Calculated properties

r²SCAN+rVV10 predicts that the (201) surface of InSbSe (Pnma) (remark: may be polar) has a γ_surf of 0.60 J m⁻².

r²SCAN gives Mn3Al5 (P4/mmm) a shear modulus μ of 61 GPa and a tensile modulus of 155 GPa.

RPBE gives the (001) surface of LiSn3Te4 (I4/mmm) a DFT (RPBE) adsorption energy for N* of 2.09 eV.

r²SCAN gives the (311) surface of Zr6Cu7Zn16 (Fm-3m) a γ_surf of 1.78 J m⁻².